DFT results

Task: estimate the r2SCAN+rVV10 result for CrO(OH) (Pmn21).
Answer: ω_max(Γ) without LO-TO splitting 2400 cm-1